| formula | symmetry | case | functional | remark | result |
|---|---|---|---|---|---|
| clean (0001) facet of Ru | - | reaction [C7H5O]* + Ru(tmm)(CO)3 → [C7H5O]Ru(tmm)(CO)2* + CO (Ru(tmm)(CO)3 = tricarbonyl(trimethylenemethane)ruthenium) at a full inhibitor layer of benzaldehyde (bound by benzaldehyde → C7H5O* + ½ H2; 2.5 per nm²), 1.57 nm² cell, gas at 10 Pa | transition-state theory on optB88-vdW//r2SCAN+rVV10 | not checked against measurements; an unconfirmed saddle; with estimated vibrations | E$_a$(from adsorbed state, 250 °C) in the Arrhenius rate law 1.61 eV; log k (base 10, k in s⁻¹) for the surface reaction from the adsorbed state at 250 °C -3.1; log10 of the backward rate constant (s⁻¹) at 250 °C 7.9; decadic logarithm of the reaction probability per incident molecule at 250 °C -13.5 |
| tetragonal niobium arsenide | I4$_1$md | unsupported (112) film with a thickness of 0.68 nm, made, 6 atomic layers, unlike faces with the top one Nb-terminated, 300 K, current along [1-10] | r²SCAN | not checked against measurements; magnetic here, unlike the bulk, perhaps spuriously; functionals differ widely on its moments; gapped, so only thermal carriers conduct and the value is very unsure | width-normalised Sharvin conductance G$_{Sh}$/W 0.231 G₀/nm; ballistic electrical conductance divided by cross-section area 0.0263 ×10¹⁵ S/m²; (G$_{bal}$/A)/(G$_{bal}$/A)_bulk 0.468; relative conductivity σ/σ$_{bulk}$ (constant-τ approximation, same τ for both) 0.104; majority-spin fraction of the ballistic conductance 92 % |
| trigonal Al$_3$Ni$_2$ | P-3m1 | vacancies created by randomly removing Ni atoms, 6.0 per 100 lattice sites, or 15% of the Ni sites | r2SCAN on PBEsol geometries | - | g(E$_F$), electronic density of states per atom at the Fermi level 0.28 states/(eV atom) |
| diffusion of the Si vacancy along the Σ3 (111)[1-10] symmetric tilt grain boundary in fluorite NiSi2 | - | - | RPBE | not checked against measurements | diffusion barrier along [1-10] 1.04 eV; diffusion barrier along [11-2] 1.04 eV; excess migration barrier over bulk for the easiest direction -0.16 eV; migration barrier in the easiest direction minus the bulk's, plus the segregation energy 0.46 eV |
| amorphous SiC:H with a hydrogen content of 42 at.% (simulation cell Si$_{40}$C$_{44}$H$_{60}$) | - | one triplet O2 molecule | r2SCAN on r2SCAN+rVV10 geometries | not checked against measurements; the glass is a bond-switching model; the search can miss sites where the gas takes an electron or reacts; in some cells the gas is partly an ion, which semilocal DFT favours, or another electronic state may be lower | energy barrier for permeation from the gas phase to the highest saddle point on the most favourable path through the glass, median across 5 simulation cells 1.76 eV; median migration energy E$_m$ of 5 model cells (deepest site to the peak of the lowest-barrier path across the glass) 1.43 eV |
| Pt (single atom) / free-standing pristine 1L 1H-MoS$_2$ | - | - | rev-vdW-DF2 on r2SCAN+rVV10 geometries | the same calculation in r2SCAN+rVV10 missed its lab check | E$_{bind}$ at the most favourable binding site, free-atom reference, positive when bound 3.08 eV; ΔE$_{TS}$ for atom permeation, referenced to the gas-phase atom 1.60 eV |
| amorphous Al2O3 between Mo(110) electrodes | - | Mo atom (bonded to 1 O at 2.27 Å, 8 Mo at 2.61 to 3.21 Å and 1 Al at 2.78 Å; in the electrode's outer plane) in a stack | LAK ΔSCF on r2SCAN geometries | atoms' shifts narrowly missed their lab check; one small model of the interface; the stack has a lower, rebuilt form | Mo 3d5/2 CEBE (zero at E$_F$, scale calibrated to one measured line) 227.91 eV; Mo 3d core-level shift relative to the mean binding energy inside the electrode -0.21 eV |
| rearranged form of amorphous SiO2 with F | - | one impact of a neutral 25 eV H atom, incident along the normal, aimed at a point 0.1 Å from the highest Si atom, on a line that passes 0.89 Å from F 0.8 Å above the top and 0.10 Å from Si 0.4 Å below the top, slab at 0 K, depths below the host's highest atom, negative above it | r2SCAN molecular dynamics | one trajectory, not a mean; a learned potential made the glass | projectile's kinetic energy 0.1 fs into the simulation 25.01 eV; projectile's kinetic energy 1 fs into the simulation 24.97 eV; projectile's kinetic energy 2 fs into the simulation 24.66 eV; projectile's kinetic energy 2.9 fs into the simulation 23.34 eV; projectile's kinetic energy 3.8 fs into the simulation 20.39 eV; projectile's kinetic energy 4.9 fs into the simulation 11.40 eV |
| orthorhombic titanium disilicide | Fddd | randomly distributed H interstitials, 2.9 per 100 lattice sites | r2SCAN on PBEsol geometries | - | g(E$_F$), electronic density of states per atom at the Fermi level 0.32 states/(eV atom) |
| bare monoclinic HfO2(001) | - | O atom (in C5H7O2; bonded to C, and to Hf of the surface; accepting an H bond from O) of reacted acetylacetone (enol) (split into C5H7O2 (on Hf) and H (on O)), coverage 0.95 per nm² | HSE06 ΔSCF on r2SCAN+rVV10 geometries | its lab check passed, but had no case like this; the surface is metastable, as it has a lower form; other products may be lower | O 1s core-level binding energy (CLBE, from the surface's pre-adsorption vacuum level, aligned to one measured peak) 538.03 eV; O 1s relative binding energy (substrate line set to zero) 1.98 eV |
| the reaction COH* → OH* + C* on Mo/N-terminated β-Mo2N(001) | - | - | optB88-vdW//rev-vdW-DF2 | the same calculation in rev-vdW-DF2 missed its lab check | activation barrier relative to the adsorbed reactant 0.07 eV |
| gas-phase reaction SiHMe(OEt)2 + NH3 → SiHMe(NH2)(OEt) + EtOH | - | - | ωB97M(2)//PBE0-D3(BJ) | not checked against measurements; the barrier from the reactants' complex may be much higher | enthalpy of activation at 298 K (one step, relative to separated reactants) 116.8 kJ/mol |
| SiH(NMe2)3 adsorbed on bare W(110) | - | coverage 0.88 per nm², intact | rev-vdW-DF2 | the same calculation in r2SCAN+rVV10 missed its lab check; at best metastable, as a reacted form is lower in r2SCAN+rVV10 | binding energy to the surface (negative if bound) -1.93 eV |
| single Rh atom adsorbed on a pseudomorphic Cu single layer on Rh(111) | - | - | transition-state theory on PBEsol | not checked against measurements; the added element's arrangement is assumed; the prefactor is assumed, and may be tenfold off; only a scale, as the barrier is under 3 kT | per-path rate constant for adatom exchange with a surface atom at 250 °C 2.1e+11 s⁻¹; per-path rate constant for adatom exchange with a surface atom at 400 °C 3.8e+11 s⁻¹ |
| amorphous 1:1:2 indium-gallium-zinc oxide | - | Ga atom (bonded to 4 O; 2.67 Å from the defect) at interstitial H (charge +1; as a hydroxyl; nearest metals Zn at 2.3 Å, Ga at 2.4 Å, Ga at 2.7 Å, Zn at 2.9 Å and Zn at 3.1 Å) | r²SCAN | such values missed their lab check; a learned potential made the glass; includes a lasting rearrangement of the glass | ⁷¹Ga NMR quadrupolar coupling parameter C_Q 16.5 MHz; asymmetry parameter of the nuclear quadrupole interaction 0.33 |
| ZrO$_2$ in the polar orthorhombic Pca2_1 phase | - | (111) film at 0% biaxial strain, uniform polarization reversal with oxygen crossing the cation planes, through Pbcm | PBEsol | the same calculation in r2SCAN+rVV10 missed its lab check; real films switch at far lower fields | forward-switching intrinsic E$_c$, from the steepest gradient of the energy–polarization path 14.6 MV/cm; intrinsic coercive field for backward switching, from the steepest slope of the energy path 14.6 MV/cm |